Ti₃SiN [#63], Agᵢ defect; r²SCAN (remark: with the framework broken); binding energy of a single interstitial Ag atom -6.27 eV
NiAl₂₄B₇N₃₂ [#1]; r²SCAN; volume 9.7 Å³/atom
YHf₄N₅ [#87]; r²SCAN; heat of formation -1.89 eV per atom
Li₂TaNbO₆ [#146], Va_O defect; r2SCAN, against HSE06's band edges; O vacancy donor level below the CBM 0.71 eV; depth ΔE of the deepest defect level from the closer of Ec and Ev 0.93 eV
Y₂Os [#62]; r²SCAN; heat of formation -0.19 eV per atom
zinc sulfate (ZnSO₄) [#62]; r²SCAN; heat of formation -1.57 eV per atom [expt.: formation enthalpy = -978.55 kJ/mol (298 K)]
Zr4C3O [Cmmm], (201) surface; r²SCAN; work function Φ 2.86 eV
cherepanovite (rhodium monoarsenide); GGA-PBEsol; bulk modulus B0 182 GPa
Rb₂B₂Se₇ [#15], (111̄) face; r²SCAN; ionization potential 4.42 eV
paraelectric lithium niobate; r2SCAN+rVV10; modulus of rigidity (G) 103 GPa; E-modulus 255 GPa [expt.: LiNbO3 (R3c): shear modulus = 68 GPa, Young's modulus = 170 GPa]
Mg₄PdIn₈Sn₃As₁₆ [#119]; r²SCAN; heat of formation -0.34 eV per atom
Sb₂Se₂S [#166], Mg_Sb defect; a hydrogen-like model (on r2SCAN+rVV10's band mass) (remark: a hydrogen-like estimate); defect acceptor level above the valence band edge 0.00 eV; depth ΔE of the deepest defect level from the closer of Ec and Ev 0.00 eV